Relaxed structures from a DFT study of RhCl(PF3)2 adsorbed on Rh(211) precovered with 7.9 CH3 per nm²

They can include metastable forms and reference structures, such as a clean host or a free molecule. Learned potentials proposed many of the starting structures, and made any amorphous part.

A slab (C14ClF6H42P2Rh121), relaxed in rev-vdW-DF2 with the first 60 atoms held:
186
Lattice="13.4753 0 0 -2.6951 13.2031 0 0 0 27.5" pbc="T T F"
Rh 6.738 0 6
Rh -0.27 1.32 6
Rh 6.199 2.641 6
Rh -0.808 3.961 6
Rh 5.66 5.281 6
Rh -1.347 6.601 6
Rh 5.121 7.922 6
Rh -1.887 9.242 6
Rh 4.582 10.562 6
Rh -2.426 11.883 6
Rh 2.156 0.44 6.778
Rh 8.624 1.76 6.778
Rh 1.617 3.081 6.778
Rh 8.085 4.401 6.778
Rh 1.078 5.721 6.778
Rh 7.546 7.042 6.778
Rh 0.539 8.362 6.778
Rh 7.007 9.682 6.778
Rh 0 11.002 6.778
Rh 6.468 12.323 6.778
Rh 11.05 0.88 7.556
Rh 4.043 2.2 7.556
Rh 10.511 3.521 7.556
Rh 3.504 4.841 7.556
Rh 9.972 6.161 7.556
Rh 2.965 7.482 7.556
Rh 9.433 8.802 7.556
Rh 2.426 10.122 7.556
Rh 8.894 11.443 7.556
Rh 1.887 12.763 7.556
Rh 0 0 8.334
Rh 6.468 1.32 8.334
Rh -0.539 2.641 8.334
Rh 5.929 3.961 8.334
Rh -1.078 5.281 8.334
Rh 5.39 6.601 8.334
Rh -1.617 7.922 8.334
Rh 4.851 9.242 8.334
Rh -2.156 10.562 8.334
Rh 4.312 11.883 8.334
Rh 8.894 0.44 9.112
Rh 1.887 1.76 9.112
Rh 8.355 3.081 9.112
Rh 1.347 4.401 9.112
Rh 7.816 5.721 9.112
Rh 0.808 7.042 9.112
Rh 7.277 8.362 9.112
Rh 0.27 9.682 9.112
Rh 6.738 11.002 9.112
Rh -0.269 12.323 9.112
Rh 4.312 0.88 9.89
Rh 10.78 2.2 9.89
Rh 3.773 3.521 9.89
Rh 10.241 4.841 9.89
Rh 3.234 6.161 9.89
Rh 9.702 7.482 9.89
Rh 2.695 8.802 9.89
Rh 9.163 10.122 9.89
Rh 2.156 11.443 9.89
Rh 8.624 12.763 9.89
Rh 5.637 5.282 10.641
Rh 12.115 6.606 10.636
Rh 5.116 7.92 10.642
Rh -1.888 9.241 10.64
Rh 4.587 10.546 10.646
Rh 11.042 11.877 10.643
Rh 13.191 1.316 10.652
Rh 6.178 2.638 10.652
Rh 12.649 3.966 10.652
Rh 4.025 13.184 10.657
Rh 2.133 0.433 11.441
Rh 8.599 1.752 11.436
Rh 1.608 3.087 11.389
Rh 8.066 4.387 11.406
Rh 1.047 5.731 11.415
Rh 7.522 7.022 11.447
Rh 0.522 8.367 11.43
Rh 6.979 9.667 11.442
Rh -0.026 10.997 11.436
Rh 6.438 12.294 11.443
Rh 11.058 0.887 12.219
Rh 4.042 2.221 12.201
Rh 10.51 3.505 12.22
Rh 3.498 4.85 12.206
Rh 9.961 6.165 12.203
Rh 2.953 7.496 12.191
Rh 9.423 8.799 12.186
Rh 2.426 10.106 12.184
Rh 8.899 11.441 12.186
Rh 1.871 12.75 12.219
Rh 6.454 1.315 12.981
Rh 12.93 2.658 12.977
Rh 5.888 3.935 13.035
Rh 12.362 5.285 13.024
Rh 5.386 6.583 12.97
Rh -1.606 7.908 12.965
Rh 4.855 9.219 13.016
Rh 11.299 10.565 12.983
Rh 10.761 13.194 13.006
Rh 4.339 11.839 13.071
Rh 1.308 4.431 13.642
Rh 8.944 0.403 13.718
Rh 1.84 1.758 13.682
Rh 8.342 3.029 13.746
Rh 7.79 5.688 13.706
Rh 0.776 7.015 13.793
Rh 7.245 8.285 13.805
Rh 0.219 9.671 13.76
Rh 6.786 10.958 13.844
Rh -0.324 12.332 13.811
Rh 4.285 0.893 14.438
Rh 3.262 6.184 14.437
Rh 9.751 7.485 14.416
Rh 2.093 11.4 14.443
Rh 10.264 4.887 14.499
Rh 9.168 10.051 14.462
Rh 8.689 12.699 14.472
Rh 10.799 2.195 14.552
Rh 2.689 8.81 14.578
Rh 3.575 3.523 14.771
C 4.157 12.286 15.074
H 7.464 0.005 15.24
H 1.186 1.898 15.403
Rh 6.054 2.624 15.363
H 3.158 12.776 15.391
H -0.757 3.719 15.643
H -1.282 8.537 15.641
C -0.759 9.495 15.591
H -1.479 10.311 15.681
C 1.956 2.634 15.845
Cl 7.642 4.373 15.781
C 0.366 6.548 15.785
H 6.126 6.84 15.77
C 6.905 7.604 15.758
H 4.462 11.528 15.79
H -0.721 6.63 15.867
H 4.185 6.761 15.93
C 6.624 10.884 15.944
C -0.32 12.684 15.886
C 12.187 2.826 15.997
H 12.874 1.981 16.091
H 0.684 5.537 16.074
C 3.645 7.763 16.09
H 5.745 10.253 16.129
H -1.31 13.097 16.115
H 9.081 0.81 16.152
H 1.304 3.426 16.237
H 7.8 7.186 16.233
C 9.655 9.026 16.235
H 3.138 0.18 16.288
C 9.86 1.564 16.331
H 10.095 7.983 16.301
H 4.512 8.385 16.347
H 6.585 8.496 16.306
C 2.375 10.066 16.305
H 10.451 11.76 16.312
H 6.465 11.895 16.34
C 9.61 12.462 16.315
H 0.862 7.282 16.432
H -0.011 9.555 16.387
H 7.49 10.445 16.447
H 1.799 11.044 16.359
H -0.187 11.729 16.403
C 10.477 5.319 16.535
H 12.663 0.248 16.627
H 2.376 2.056 16.679
H 9.384 2.462 16.747
H 10.434 9.646 16.696
P 4.014 4.275 16.755
H 11.511 5.585 16.783
H 3.323 10.23 16.83
H 9.78 6.086 16.896
H 8.748 9.003 16.851
H 1.734 9.398 16.896
H 10.586 1.152 17.041
H 11.716 3.028 16.964
H 10.204 4.367 17.008
H 2.987 7.628 16.956
H 8.824 12.114 17.002
P 6.219 1.591 17.268
F 5.18 5.185 17.322
F 2.816 5.146 17.373
F 7.297 0.46 17.598
F 4.992 0.775 17.874
F 3.969 3.243 17.965
F 6.552 2.482 18.537

A slab (C14ClF6H42P2Rh121), relaxed in rev-vdW-DF2 with the first 60 atoms held:
186
Lattice="13.4753 0 0 -2.6951 13.2031 0 0 0 27.5" pbc="T T F"
Rh 6.738 0 6
Rh -0.27 1.32 6
Rh 6.199 2.641 6
Rh -0.808 3.961 6
Rh 5.66 5.281 6
Rh -1.347 6.601 6
Rh 5.121 7.922 6
Rh -1.887 9.242 6
Rh 4.582 10.562 6
Rh -2.426 11.883 6
Rh 2.156 0.44 6.778
Rh 8.624 1.76 6.778
Rh 1.617 3.081 6.778
Rh 8.085 4.401 6.778
Rh 1.078 5.721 6.778
Rh 7.546 7.042 6.778
Rh 0.539 8.362 6.778
Rh 7.007 9.682 6.778
Rh 0 11.002 6.778
Rh 6.468 12.323 6.778
Rh 11.05 0.88 7.556
Rh 4.043 2.2 7.556
Rh 10.511 3.521 7.556
Rh 3.504 4.841 7.556
Rh 9.972 6.161 7.556
Rh 2.965 7.482 7.556
Rh 9.433 8.802 7.556
Rh 2.426 10.122 7.556
Rh 8.894 11.443 7.556
Rh 1.887 12.763 7.556
Rh 0 0 8.334
Rh 6.468 1.32 8.334
Rh -0.539 2.641 8.334
Rh 5.929 3.961 8.334
Rh -1.078 5.281 8.334
Rh 5.39 6.601 8.334
Rh -1.617 7.922 8.334
Rh 4.851 9.242 8.334
Rh -2.156 10.562 8.334
Rh 4.312 11.883 8.334
Rh 8.894 0.44 9.112
Rh 1.887 1.76 9.112
Rh 8.355 3.081 9.112
Rh 1.347 4.401 9.112
Rh 7.816 5.721 9.112
Rh 0.808 7.042 9.112
Rh 7.277 8.362 9.112
Rh 0.27 9.682 9.112
Rh 6.738 11.002 9.112
Rh -0.269 12.323 9.112
Rh 4.312 0.88 9.89
Rh 10.78 2.2 9.89
Rh 3.773 3.521 9.89
Rh 10.241 4.841 9.89
Rh 3.234 6.161 9.89
Rh 9.702 7.482 9.89
Rh 2.695 8.802 9.89
Rh 9.163 10.122 9.89
Rh 2.156 11.443 9.89
Rh 8.624 12.763 9.89
Rh 5.651 5.277 10.64
Rh 12.112 6.588 10.644
Rh 5.111 7.913 10.645
Rh 11.57 9.238 10.644
Rh 4.572 10.565 10.635
Rh 11.042 11.89 10.639
Rh 6.729 0.004 10.651
Rh 13.2 1.321 10.653
Rh 6.185 2.64 10.66
Rh 12.658 3.955 10.66
Rh 2.139 0.446 11.444
Rh 8.604 1.763 11.445
Rh 8.067 4.395 11.411
Rh 1.042 5.705 11.441
Rh 7.524 7.024 11.427
Rh 0.521 8.352 11.403
Rh 6.978 9.682 11.42
Rh -0.026 11.008 11.418
Rh 6.439 12.315 11.427
Rh 1.593 3.075 11.453
Rh 11.048 0.857 12.205
Rh 4.01 2.228 12.236
Rh 10.514 3.524 12.212
Rh 3.498 4.853 12.195
Rh 9.973 6.182 12.21
Rh 2.954 7.474 12.184
Rh 9.426 8.814 12.21
Rh 2.446 10.127 12.152
Rh 8.88 11.432 12.198
Rh 1.887 12.785 12.194
Rh 11.847 7.919 12.945
Rh 6.471 1.294 13.026
Rh 12.918 2.63 13.002
Rh 5.915 3.937 13.027
Rh 12.356 5.297 13.025
Rh 4.822 9.248 12.975
Rh 11.31 10.551 12.967
Rh 4.294 11.877 13.004
Rh -2.684 13.183 12.986
Rh 5.402 6.593 13.088
Rh 8.35 3.043 13.739
Rh 7.845 5.72 13.705
Rh 7.272 8.37 13.682
Rh 0.268 9.672 13.661
Rh 8.906 0.423 13.771
Rh 1.825 1.708 13.809
Rh 1.299 4.414 13.779
Rh 0.764 7.075 13.786
Rh 6.694 10.956 13.79
Rh -0.28 12.268 13.817
Rh 4.301 0.877 14.442
Rh 2.651 8.811 14.448
Rh 2.132 11.428 14.421
Rh 8.622 12.752 14.42
Rh 10.778 2.168 14.489
Rh 10.273 4.894 14.515
Rh 3.164 6.172 14.451
Rh 9.234 10.181 14.546
Rh 3.699 3.55 14.591
Rh 9.544 7.499 14.638
C 5.557 6.937 15.133
Rh 6.032 2.568 15.398
H 6.078 7.888 15.404
H -0.524 3.784 15.507
H -1.926 9.761 15.51
H 4.552 7.135 15.603
H 11.072 8.119 15.598
H 0.594 0.241 15.733
C 0.983 1.259 15.68
C 0.441 4.268 15.672
H 6.033 6.103 15.651
C 0.117 7.503 15.733
H 5.089 10.088 15.677
C 6.127 10.427 15.725
C 8.471 0.401 15.786
H 0.158 1.951 15.833
H -0.817 6.944 15.822
C 10.652 9.173 15.751
Cl 7.754 4.202 15.853
H -0.066 8.569 15.939
C -0.411 11.718 15.852
H 4.867 13.01 15.874
H -1.488 11.65 16.034
H 8.304 1.433 16.114
H 0.31 5.252 16.113
H 6.754 9.631 16.146
H 0.058 10.759 16.125
C 9.139 11.478 16.239
H 1.065 3.637 16.309
C 2.816 11.78 16.312
H 8.65 12.505 16.328
H 1.782 1.409 16.421
H 0.865 7.133 16.44
H 6.217 11.32 16.351
H 2.89 12.87 16.392
H 6.581 13.175 16.393
C 10.869 5.249 16.479
C 8.596 7.434 16.518
C 2.899 8.707 16.511
H 3.793 11.327 16.501
H 0.027 12.516 16.467
C 10.99 2.1 16.557
P 3.548 4.387 16.59
H 7.869 6.62 16.585
H 11.706 4.585 16.701
H 11.162 6.28 16.697
H 8.103 8.39 16.732
H 10.13 11.591 16.697
H 3.835 9.19 16.818
H 10.382 9.265 16.811
H 11.925 2.585 16.862
H 10.123 2.651 16.949
H 2.896 7.664 16.851
H 8.486 10.859 16.875
H 10.975 1.078 16.951
H 2.039 9.227 16.954
H 2.057 11.402 17.009
H 9.989 4.984 17.082
F 2.524 5.487 17.154
H 9.4 7.273 17.247
F 4.809 5.021 17.31
P 5.83 1.86 17.467
F 3.167 3.336 17.726
F 4.553 1.093 18.008
F 6.91 0.9 18.124
F 5.913 2.964 18.596

A slab (C14ClF6H42P2Rh121), relaxed in rev-vdW-DF2 with the first 60 atoms held:
186
Lattice="13.4753 0 0 -2.6951 13.2031 0 0 0 27.5" pbc="T T F"
Rh 6.738 0 6
Rh -0.27 1.32 6
Rh 6.199 2.641 6
Rh -0.808 3.961 6
Rh 5.66 5.281 6
Rh -1.347 6.601 6
Rh 5.121 7.922 6
Rh -1.887 9.242 6
Rh 4.582 10.562 6
Rh -2.426 11.883 6
Rh 2.156 0.44 6.778
Rh 8.624 1.76 6.778
Rh 1.617 3.081 6.778
Rh 8.085 4.401 6.778
Rh 1.078 5.721 6.778
Rh 7.546 7.042 6.778
Rh 0.539 8.362 6.778
Rh 7.007 9.682 6.778
Rh 0 11.002 6.778
Rh 6.468 12.323 6.778
Rh 11.05 0.88 7.556
Rh 4.043 2.2 7.556
Rh 10.511 3.521 7.556
Rh 3.504 4.841 7.556
Rh 9.972 6.161 7.556
Rh 2.965 7.482 7.556
Rh 9.433 8.802 7.556
Rh 2.426 10.122 7.556
Rh 8.894 11.443 7.556
Rh 1.887 12.763 7.556
Rh 0 0 8.334
Rh 6.468 1.32 8.334
Rh -0.539 2.641 8.334
Rh 5.929 3.961 8.334
Rh -1.078 5.281 8.334
Rh 5.39 6.601 8.334
Rh -1.617 7.922 8.334
Rh 4.851 9.242 8.334
Rh -2.156 10.562 8.334
Rh 4.312 11.883 8.334
Rh 8.894 0.44 9.112
Rh 1.887 1.76 9.112
Rh 8.355 3.081 9.112
Rh 1.347 4.401 9.112
Rh 7.816 5.721 9.112
Rh 0.808 7.042 9.112
Rh 7.277 8.362 9.112
Rh 0.27 9.682 9.112
Rh 6.738 11.002 9.112
Rh -0.269 12.323 9.112
Rh 4.312 0.88 9.89
Rh 10.78 2.2 9.89
Rh 3.773 3.521 9.89
Rh 10.241 4.841 9.89
Rh 3.234 6.161 9.89
Rh 9.702 7.482 9.89
Rh 2.695 8.802 9.89
Rh 9.163 10.122 9.89
Rh 2.156 11.443 9.89
Rh 8.624 12.763 9.89
Rh 6.177 2.638 10.65
Rh 12.657 3.959 10.635
Rh 5.643 5.283 10.64
Rh 5.11 7.918 10.637
Rh 11.042 11.873 10.643
Rh 13.186 1.312 10.653
Rh 12.112 6.594 10.661
Rh 11.579 9.23 10.65
Rh 4.566 10.55 10.662
Rh 4.018 13.187 10.655
Rh 2.136 0.435 11.4
Rh 8.611 1.766 11.402
Rh 1.593 3.074 11.414
Rh 8.063 4.402 11.401
Rh 1.056 5.708 11.399
Rh 7.533 7.032 11.437
Rh 0.515 8.346 11.399
Rh 6.994 9.672 11.422
Rh -0.004 10.998 11.407
Rh 6.431 12.296 11.409
Rh 11.046 0.875 12.199
Rh 4.017 2.216 12.218
Rh 10.521 3.541 12.19
Rh 3.488 4.836 12.222
Rh 9.988 6.177 12.208
Rh 2.975 7.479 12.196
Rh 9.437 8.811 12.225
Rh 2.417 10.109 12.232
Rh 8.921 11.445 12.187
Rh 1.889 12.779 12.236
Rh 6.45 1.317 12.976
Rh 12.914 2.655 12.973
Rh 5.943 3.943 13.021
Rh 12.369 5.264 13.019
Rh 5.387 6.576 12.965
Rh 4.849 9.233 12.984
Rh 11.301 10.558 12.964
Rh 0.013 0.012 13.083
Rh 11.855 7.908 13.125
Rh 4.3 11.864 13.098
Rh 8.882 0.432 13.684
Rh 1.899 1.763 13.713
Rh 8.355 3.017 13.696
Rh 7.805 5.733 13.701
Rh 0.81 6.98 13.651
Rh 0.27 9.678 13.717
Rh 6.734 10.968 13.721
Rh -0.25 12.313 13.674
Rh 1.314 4.366 13.775
Rh 7.236 8.307 13.783
Rh 3.203 6.151 14.429
Rh 8.529 12.753 14.443
Rh 10.713 2.161 14.468
Rh 10.274 4.833 14.496
Rh 9.604 7.481 14.538
Rh 9.163 10.154 14.52
Rh 4.261 0.951 14.556
Rh 3.818 3.595 14.574
Rh 2.68 8.754 14.561
Rh 2.028 11.369 14.576
C 0.363 0.402 15.102
C -1.056 8.354 15.11
C 4.213 12.235 15.136
H 4.763 13.189 15.304
H 0.805 1.391 15.408
Rh 6.247 2.679 15.371
H 5.445 7.406 15.515
H 11.424 8.552 15.538
H -0.472 9.268 15.466
H 12.826 0.464 15.578
H -0.615 7.489 15.62
C 6.491 7.711 15.636
H 3.196 12.57 15.56
H -1.776 12.803 15.603
H -0.179 3.395 15.672
C 0.751 3.969 15.737
H 4.847 9.655 15.746
Cl 7.984 4.447 15.8
H -2.014 10.787 15.772
H 4.631 11.466 15.786
H 6.466 10.968 15.88
C 7.566 11.122 15.853
H 1.072 6.902 16.014
H 7.049 6.884 16.075
C 2.056 7.39 16.082
C 10.433 10.65 16.122
H 0.58 4.924 16.25
C 3.925 9.263 16.178
H 1.508 3.399 16.283
C 11.233 5.122 16.311
H 11.785 6.067 16.336
H 6.567 8.597 16.282
H 2.609 0.011 16.437
C 3.296 0.857 16.413
H 2.806 6.601 16.376
H 7.764 12.066 16.41
C 10.963 1.913 16.511
H 11.91 4.29 16.495
H 7.991 10.303 16.463
C 1.168 11.005 16.469
H 0.11 11.293 16.509
C 9.378 7.556 16.618
H 10.082 11.57 16.606
H 2.74 1.77 16.657
P 4.371 4.033 16.676
H 11.996 2.182 16.779
H 4.155 8.383 16.787
H 10.378 9.82 16.837
H 1.256 9.951 16.755
H 3.414 10.015 16.789
H 10.739 0.901 16.872
H 8.906 6.617 16.934
H 8.739 8.392 16.923
H 10.254 2.616 16.971
H 2.035 8.029 16.978
H 4.089 0.707 17.149
H 10.427 5.13 17.056
F 5.38 5.18 17.115
H 10.369 7.643 17.085
F 8.277 0.879 17.23
P 6.908 1.696 17.205
H 1.741 11.628 17.17
F 3.104 4.745 17.397
F 4.539 3.068 17.948
F 6.083 0.621 18.036
F 7.274 2.653 18.412

A slab (C14ClF6H42P2Rh121), relaxed in rev-vdW-DF2 with the first 60 atoms held:
186
Lattice="13.4753 0 0 -2.6951 13.2031 0 0 0 27.5" pbc="T T F"
Rh 6.738 0 6
Rh -0.27 1.32 6
Rh 6.199 2.641 6
Rh -0.808 3.961 6
Rh 5.66 5.281 6
Rh -1.347 6.601 6
Rh 5.121 7.922 6
Rh -1.887 9.242 6
Rh 4.582 10.562 6
Rh -2.426 11.883 6
Rh 2.156 0.44 6.778
Rh 8.624 1.76 6.778
Rh 1.617 3.081 6.778
Rh 8.085 4.401 6.778
Rh 1.078 5.721 6.778
Rh 7.546 7.042 6.778
Rh 0.539 8.362 6.778
Rh 7.007 9.682 6.778
Rh 0 11.002 6.778
Rh 6.468 12.323 6.778
Rh 11.05 0.88 7.556
Rh 4.043 2.2 7.556
Rh 10.511 3.521 7.556
Rh 3.504 4.841 7.556
Rh 9.972 6.161 7.556
Rh 2.965 7.482 7.556
Rh 9.433 8.802 7.556
Rh 2.426 10.122 7.556
Rh 8.894 11.443 7.556
Rh 1.887 12.763 7.556
Rh 0 0 8.334
Rh 6.468 1.32 8.334
Rh -0.539 2.641 8.334
Rh 5.929 3.961 8.334
Rh -1.078 5.281 8.334
Rh 5.39 6.601 8.334
Rh -1.617 7.922 8.334
Rh 4.851 9.242 8.334
Rh -2.156 10.562 8.334
Rh 4.312 11.883 8.334
Rh 8.894 0.44 9.112
Rh 1.887 1.76 9.112
Rh 8.355 3.081 9.112
Rh 1.347 4.401 9.112
Rh 7.816 5.721 9.112
Rh 0.808 7.042 9.112
Rh 7.277 8.362 9.112
Rh 0.27 9.682 9.112
Rh 6.738 11.002 9.112
Rh -0.269 12.323 9.112
Rh 4.312 0.88 9.89
Rh 10.78 2.2 9.89
Rh 3.773 3.521 9.89
Rh 10.241 4.841 9.89
Rh 3.234 6.161 9.89
Rh 9.702 7.482 9.89
Rh 2.695 8.802 9.89
Rh 9.163 10.122 9.89
Rh 2.156 11.443 9.89
Rh 8.624 12.763 9.89
Rh 6.729 0 10.642
Rh 13.203 1.316 10.647
Rh 6.194 2.641 10.645
Rh 12.661 3.951 10.645
Rh 12.117 6.596 10.649
Rh 4.563 10.56 10.643
Rh 11.039 11.885 10.648
Rh 5.646 5.277 10.656
Rh 5.105 7.919 10.657
Rh 11.57 9.241 10.655
Rh 2.13 0.446 11.435
Rh 8.598 1.757 11.413
Rh 1.595 3.065 11.435
Rh 1.056 5.703 11.414
Rh 7.53 7.029 11.414
Rh 0.539 8.35 11.414
Rh 6.988 9.677 11.419
Rh -0.038 10.999 11.42
Rh 6.444 12.311 11.416
Rh 8.054 4.4 11.455
Rh 11.055 0.879 12.184
Rh 4.043 2.201 12.181
Rh 10.506 3.517 12.181
Rh 3.513 4.841 12.196
Rh 9.99 6.159 12.205
Rh 2.977 7.492 12.216
Rh 9.445 8.791 12.201
Rh 2.417 10.136 12.207
Rh 8.87 11.448 12.215
Rh 1.862 12.771 12.183
Rh 6.457 1.318 13.001
Rh 12.925 2.638 12.998
Rh 5.912 3.946 13.024
Rh 12.377 5.263 13.004
Rh 5.389 6.606 13.007
Rh 11.849 7.924 12.993
Rh 4.825 9.245 13.014
Rh 11.286 10.555 13.02
Rh 4.311 11.884 12.983
Rh -2.691 13.195 12.995
Rh 8.857 0.423 13.67
Rh 1.342 4.404 13.742
Rh 0.776 7.03 13.722
Rh 7.257 8.386 13.676
Rh 0.244 9.66 13.677
Rh 1.866 1.764 13.817
Rh 8.313 3.04 13.822
Rh 7.824 5.688 13.759
Rh 6.661 10.982 13.831
Rh -0.322 12.282 13.779
Rh 4.293 0.835 14.441
Rh 2.185 11.458 14.43
Rh 8.597 12.751 14.429
Rh 10.736 2.123 14.454
Rh 3.755 3.48 14.483
Rh 10.268 4.742 14.462
Rh 3.312 6.179 14.477
Rh 9.66 7.457 14.492
Rh 2.575 8.823 14.541
Rh 9.066 10.119 14.494
C 1.073 5.654 15.508
H 7.513 5.825 15.707
H 0.349 6.496 15.698
H 4.819 10.805 15.744
C -0.836 11.751 15.727
C 1.193 1.697 15.8
C 7.716 2.797 15.812
H 6.622 2.86 15.843
C 5.914 10.888 15.78
H -1.918 11.9 15.836
H 0.432 0.911 15.859
H 0.547 4.756 15.889
C 8.324 6.594 15.929
H 11.851 7.156 15.935
H 11.413 8.9 15.924
H 5.508 5.969 15.956
C 4.655 6.654 16
H 5.002 7.696 15.952
C 11.031 7.878 16.033
H -0.59 10.698 15.956
H 0.759 2.663 16.09
C 2.489 13.067 16.07
H 6.18 0.305 16.222
C 11.088 1.013 16.209
H 8.042 1.81 16.174
H 1.955 5.834 16.158
H 12.072 3.892 16.314
C 11.099 4.4 16.335
H 7.773 7.45 16.349
H 6.344 10.007 16.277
H 6.208 11.806 16.314
H 2.624 11.946 16.262
H 8.662 13.114 16.339
H 8.165 3.587 16.431
H -0.283 12.416 16.401
H 2.039 1.462 16.458
C 4.045 3.415 16.524
H 1.004 8.588 16.466
C 2.102 8.868 16.63
C 9.126 10.334 16.555
H 11.924 1.544 16.689
H 8.947 6.116 16.697
H 10.152 1.136 16.776
H 4.901 4.05 16.789
H 11.224 5.408 16.758
H 4.476 0.159 16.861
H 4.219 2.389 16.875
H 10.39 3.822 16.948
H 4.083 6.473 16.922
H 10.151 10.592 16.856
H 8.414 11.085 16.917
H 3.119 3.806 16.974
H 10.522 7.758 16.999
H 8.854 9.351 16.965
H 2.277 9.874 17.015
H 2.754 8.114 17.074
Rh 0.203 8.361 18.155
F 2.411 5.899 18.51
F 1.022 11.564 18.482
F 0.186 5.028 18.67
F -1.335 11.28 18.838
P 0.94 6.412 18.854
P -0.008 10.422 18.892
Cl 11.854 7.903 19.526
F 1.083 6.353 20.418
F 0.22 10.507 20.446

A slab (C14ClF6H42P2Rh121), relaxed in rev-vdW-DF2 with the first 60 atoms held:
186
Lattice="13.4753 0 0 -2.6951 13.2031 0 0 0 27.5" pbc="T T F"
Rh 6.738 0 6
Rh -0.27 1.32 6
Rh 6.199 2.641 6
Rh -0.808 3.961 6
Rh 5.66 5.281 6
Rh -1.348 6.602 6
Rh 5.121 7.922 6
Rh -1.886 9.242 6
Rh 4.582 10.562 6
Rh -2.426 11.883 6
Rh 2.156 0.44 6.778
Rh 8.624 1.76 6.778
Rh 1.617 3.081 6.778
Rh 8.085 4.401 6.778
Rh 1.078 5.721 6.778
Rh 7.546 7.042 6.778
Rh 0.539 8.362 6.778
Rh 7.007 9.682 6.778
Rh 0 11.002 6.778
Rh 6.468 12.323 6.778
Rh 11.05 0.88 7.556
Rh 4.043 2.2 7.556
Rh 10.511 3.521 7.556
Rh 3.504 4.841 7.556
Rh 9.972 6.161 7.556
Rh 2.965 7.482 7.556
Rh 9.433 8.802 7.556
Rh 2.426 10.122 7.556
Rh 8.894 11.443 7.556
Rh 1.886 12.763 7.556
Rh 0 0 8.334
Rh 6.468 1.32 8.334
Rh -0.539 2.641 8.334
Rh 5.929 3.961 8.334
Rh -1.078 5.281 8.334
Rh 5.39 6.602 8.334
Rh -1.617 7.922 8.334
Rh 4.851 9.242 8.334
Rh -2.156 10.562 8.334
Rh 4.312 11.883 8.334
Rh 8.894 0.44 9.112
Rh 1.886 1.76 9.112
Rh 8.355 3.081 9.112
Rh 1.348 4.401 9.112
Rh 7.816 5.721 9.112
Rh 0.808 7.042 9.112
Rh 7.277 8.362 9.112
Rh 0.27 9.682 9.112
Rh 6.738 11.002 9.112
Rh -0.27 12.323 9.112
Rh 4.312 0.88 9.89
Rh 10.78 2.2 9.89
Rh 3.773 3.521 9.89
Rh 10.241 4.841 9.89
Rh 3.234 6.161 9.89
Rh 9.702 7.482 9.89
Rh 2.695 8.802 9.89
Rh 9.163 10.122 9.89
Rh 2.156 11.443 9.89
Rh 8.624 12.763 9.89
Rh 6.731 0 10.643
Rh 13.201 1.318 10.65
Rh 6.195 2.641 10.644
Rh 12.114 6.593 10.649
Rh 11.568 9.242 10.649
Rh 4.569 10.558 10.648
Rh 11.037 11.887 10.648
Rh 12.664 3.952 10.65
Rh 5.651 5.275 10.652
Rh 5.104 7.921 10.657
Rh 2.129 0.451 11.435
Rh 8.6 1.761 11.418
Rh 1.593 3.064 11.441
Rh 8.061 4.396 11.444
Rh 1.055 5.698 11.423
Rh 7.521 7.033 11.42
Rh 0.528 8.357 11.398
Rh 6.984 9.672 11.442
Rh -0.038 11.004 11.415
Rh 6.444 12.31 11.418
Rh 11.052 0.884 12.189
Rh 4.048 2.206 12.184
Rh 10.507 3.516 12.186
Rh 3.51 4.84 12.191
Rh 9.983 6.158 12.193
Rh 2.973 7.492 12.202
Rh 9.437 8.801 12.195
Rh 2.422 10.131 12.207
Rh 8.864 11.455 12.209
Rh 1.864 12.769 12.182
Rh 6.46 1.32 12.997
Rh 12.923 2.646 13.007
Rh 5.909 3.949 13.021
Rh 12.38 5.269 13.017
Rh 5.374 6.597 13.006
Rh 11.85 7.918 12.989
Rh 4.826 9.242 13.016
Rh 11.285 10.557 13.014
Rh 4.317 11.883 12.987
Rh -2.692 13.193 12.993
Rh 8.857 0.425 13.675
Rh 7.809 5.713 13.743
Rh 0.783 7.044 13.684
Rh 7.271 8.354 13.747
Rh 0.238 9.663 13.671
Rh 1.865 1.738 13.822
Rh 8.323 3.059 13.815
Rh 1.324 4.411 13.802
Rh 6.68 10.982 13.824
Rh -0.317 12.273 13.766
Rh 4.303 0.829 14.443
Rh 3.229 6.171 14.438
Rh 2.197 11.453 14.427
Rh 8.613 12.761 14.434
Rh 10.738 2.138 14.455
Rh 3.721 3.476 14.479
Rh 10.215 4.783 14.481
Rh 9.787 7.488 14.473
Rh 9.104 10.142 14.494
Rh 2.532 8.794 14.556
C 7.665 7.055 15.548
C 0.624 4.809 15.729
C -0.757 11.607 15.693
C 1.242 1.5 15.811
H 6.649 2.444 15.764
C 7.677 2.82 15.79
H -0.314 4.251 15.847
H 7.254 6.049 15.809
H 6.874 7.783 15.838
H 4.876 10.766 15.765
C 5.964 10.921 15.789
H -1.84 11.716 15.835
H 0.537 0.663 15.852
H 0.426 5.881 15.92
H -1.434 7.031 15.857
H 11.627 8.793 15.907
H -0.477 10.554 15.888
C 11.237 7.768 15.961
H 0.758 2.425 16.134
H 5.225 5.907 16.132
C 4.356 6.572 16.114
C 2.514 13.038 16.062
H 6.207 0.269 16.214
C 11.184 1.051 16.203
H 8.531 7.228 16.223
H 4.668 7.623 16.178
H 8.332 2.104 16.306
H 7.716 3.79 16.304
H 6.454 10.099 16.328
H 2.65 11.915 16.255
H 6.199 11.88 16.278
H 8.838 13.173 16.326
H 2.114 1.29 16.445
H 1.389 4.456 16.431
H 0.892 8.49 16.44
H -0.204 12.26 16.38
C 4.156 3.354 16.49
C 10.408 4.645 16.533
H 12.012 1.631 16.639
C 1.961 8.852 16.624
C 9.218 10.271 16.554
H 5.135 3.816 16.677
H 10.27 1.123 16.812
H 11.378 5.067 16.83
H 4.506 0.129 16.859
H 4.155 2.321 16.86
H 10.316 3.612 16.892
H 3.665 6.315 16.93
H 10.688 7.613 16.903
H 10.268 10.39 16.857
H 8.613 11.103 16.939
H 3.358 3.923 16.99
H 9.589 5.25 16.956
H 8.822 9.327 16.958
H 2.07 9.883 16.962
H 2.628 8.153 17.129
Rh 0.029 8.411 18.128
F 2.075 5.802 18.493
F 1.045 11.555 18.506
F -0.205 5.126 18.809
F -1.327 11.418 18.845
P 0.667 6.446 18.869
P -0.059 10.472 18.893
Cl 11.646 8.078 19.492
F 0.884 6.465 20.427
F 0.163 10.523 20.449
